Nb4Mn6SiGe (P-3m1) | DFT (PBEsol) | energy of mixing from Nb2Mn3Ge and Nb2Mn3Si in the P63/mmc structure: 0.213 meV/atom | Poisson's ratio (Hill average): 0.312 | longitudinal speed of sound in a polycrystal: 6.623 km/s | transverse speed of sound in a polycrystal: 3.465 km/s | elastic Debye temperature: 488.9 K